First-principles data

Formula; Space group; System; Method; Remark; Result
SrHOI(110) surface; Pnma; 9.2 Å thick film; mBEEF; doubtful: it includes the strain energy of another functional's geometry; γ_surf 0.3 J m⁻²
Ti₂ZnAl; P4/mmm; v_Ti× center, 32-atom host supercell; TM; -; density of electronic states g(E) within roughly 0.4 eV on either side of the Fermi level 0.927 states/eV per atom
SrCu₃Si₂(101̄0) surface; P6₃/mmc; 3.5 Å thick film; PET-MAD-S 1.6 (machine-learned potential); -; γ_surf 1.2 J m⁻²
ordered ZnS₀.₂₅Se₀.₇₅(010) surface; Cm; 9.8 Å thick film; SevenNet-0 (machine-learned potential); -; γ_surf 0.4 J m⁻²
NbFe₄B₂(100) surface; Cmmm; 6.7 Å thick film; HSE06; -; "density of electronic states g(E) within roughly 0.2 eV on either side of the Fermi level 0.345 states/eV per atom; spin polarization P close to the Fermi level 3.47 %; largest local magnetic moment (spin contribution) 3.135 μ_B"
YScAg₄; P4/mmm; -; PBEsol; -; min. optical phonon freq. at Γ (imag. as negative) 83.91 1/cm
La₃NPBi; P2₁/m; v_La× center (5-fold site), 24-atom host supercell, chemical potentials taken from the elemental phases; PET-MAD-S 1.6 (machine-learned potential); -; formation energy E_f 4.6 eV
Zr₂TiPd₃GeSi₂; Imm2; -; r²SCAN; -; "onset of the high-absorption region (α ≥ 10/μm) 1.652 eV; reflectivity R(λ = 589 nm) 53.34 %; refractive index n (λ = 589 nm) 5.400; extinction coefficient κ (λ = 589 nm) 2.309; refractive index n (λ = 193 nm) 1.817; extinction coefficient κ (λ = 193 nm) 2.640"
VWMo₂Si₈(010) surface; Cmm2; 3.9 Å thick film; r²SCAN; -; calculated E_gap 0.0 eV
PtCu₈; I4/mmm; -; PET-MAD-S 1.6 (machine-learned potential); -; incompressibility 145 GPa
CsCNSe(100) surface; Pnma; 12.1 Å thick film; HSE06; -; VBM depth below vacuum 6.0 eV
ordered Ba₀.₅Sr₀.₅In₂O₄; Pm; -; GW (G0W0 from HSE06); -; "onset of the high-absorption region (α ≥ 10/μm) 5.006 eV; reflectivity R(λ = 589 nm) 9.318 %; refractive index n (λ = 589 nm) 1.879; extinction coefficient κ (λ = 589 nm) 0.000; refractive index n (λ = 193 nm) 2.183; extinction coefficient κ (λ = 193 nm) 0.384"
Sn₂Pt₃S₂Se₈; P3m1; Seᵢ× center, 45-atom host supercell, chemical potentials taken from the elemental phases; HSE06+D3(BJ); doubtful: it includes the strain energy of another functional's geometry; formation energy E_f 1.1 eV
Mg₃YSc₃; P6₃/m; -; HSE03; -; density of electronic states g(E) within roughly 0.4 eV on either side of the Fermi level 1.120 states/eV per atom
Ge; I4/mmm; -; HSE06; -; calculated E_gap 0.0 eV
rhombohedral perovskite BiAlO₃; -; Pt_Bi center, site fraction 1/8; HSE06; -; substitutional energy 3.9 eV
HfPt₂O₆(101̄0) surface; P3̄1m; 13.5 Å thick film; SevenNet-0 (machine-learned potential); -; γ_surf 1.3 J m⁻²
YCu₂Zn₃; P6/mmm; Ti_Y center, site fraction 1/6; optB88-vdW; doubtful: it includes the strain energy of another functional's geometry; substitutional energy 1.9 eV
Li₂PbSnS₂Se₂; C2; As_S center, site fraction 1/8; r²SCAN; -; substitutional energy 2.3 eV
Mg4Pd2GaAl; P-6m2; (11-20) surface, 6.6 Å film; PBEsol; -; vacuum work function 4.1 eV
GeSi₅(101̄1) surface; R32; 11.1 Å film with H-terminated surfaces; optB86b-vdW; -; EA 3.6 eV
In₂Ga₂BAs₅(100) surface; I4̄m2; 4.0 Å thick film; HSE06; doubtful: it includes the strain energy of another functional's geometry; γ_surf 0.4 J m⁻²
Ba2MgPtO6; Fm-3m; -; mBEEF; -; density of electronic states g(E) within roughly 0.4 eV on either side of the Fermi level 0.647 states/eV per atom
Sc₂VRh₅B₂; P4/mbm; -; HSE06; -; "density of electronic states g(E) within roughly 0.4 eV on either side of the Fermi level 0.160 states/eV per atom; spin polarization P close to the Fermi level 17.64 %; largest local magnetic moment (spin contribution) 1.682 μ_B"
CdClI; P2₁/m; free-standing 2D crystal, layer count 2; MVS; -; EA 3.1 eV
Cd₂ZnS₂Te(112̄0) surface; P3m1; 8.3 Å thick film; vdW-DF2; doubtful: it includes the strain energy of another functional's geometry; γ_surf 0.2 J m⁻²
LaSb₂(100) surface; P4/nmm; 13.6 Å thick film; PBEsol; -; density of electronic states g(E) within roughly 0.2 eV on either side of the Fermi level 0.477 states/eV per atom
TiRhAs; P31m; -; HSE06; -; density of electronic states g(E) within roughly 0.4 eV on either side of the Fermi level 0.436 states/eV per atom
ordered Sn₀.₃₁₂₅Ge₀.₃₇₅Si₀.₃₁₂₅; P1; Sn_Ge× center (site 5 of 6), 32-atom host supercell, chemical potentials taken from the elemental phases; r²SCAN; -; formation energy E_f 0.0 eV
Ca₂PtPd₃Si₄; C222; Al_Si center (site 3 of 3), site fraction 1/12; r²SCAN; -; "unit-cell edge length a 5.851 Å; unit-cell parameter b 5.888 Å; c-axis lattice parameter 10.16 Å; avg. dopant–NN distance (5 neighbors) 2.517 Å; atomic volume change ΔΩ/Ω0 0.689 %"
Na₅HCl₄; I4/mmm; Fᵢ× center, 30-atom host supercell; N12; doubtful: differences from other cells or methods may come from unequal k-meshes, smearings or other settings; largest local magnetic moment (spin contribution) 0.133 μ_B
LaZnGa3; I4mm; -; r²SCAN; -; "unit-cell edge length a 4.350 Å; c-axis lattice parameter 10.48 Å"